Calculated properties

Within the study of a defect (r²SCAN, against HSE06's band edges), an O vacancy in BiScO3 (space group R3c) is found to have a formation energy of V_O at midgap in the O-poor limit of 1.66 eV. Within the study of a defect (r²SCAN, against HSE06's band edges), O vacancy in wolframite-type ScTaO4 (space group P2/c) is found to have a formation energy of V_O at midgap in the O-poor limit of 0.19 eV. An O vacancy in alumotantite (AlTaO4) was studied in the study of a defect (r²SCAN, against HSE06's band edges), where its formation energy of V_O at midgap in the O-poor limit equals -0.32 eV. Within the study of a defect (r²SCAN, against HSE06's band edges), an O vacancy in La3SnO6 (space group R-3) is found to have a formation energy of V_O at midgap in the O-poor limit of 0.72 eV. Within the study of a defect (r²SCAN, against HSE06's band edges), O vacancy in Pb4Zr3TiO12 (space group I4mm) is found to have a formation energy of V_O at midgap in the O-poor limit of 0.20 eV.